Simulation summary

At the DFT-HSE06 level, monoclinic Bi4Se5S (No. 12) shows a theoretical minimum vertical gap between the valence and conduction bands of 0.75 eV, a bandgap calculated with spin–orbit coupling (SOC) of 0.08 eV and a theoretical lowest direct bandgap including spin-orbit interaction of 0.29 eV.

At the DFT-HSE06 level, cubic CsPdCl3 (No. 221) shows a theoretical minimum vertical gap between the valence and conduction bands of 2.17 eV.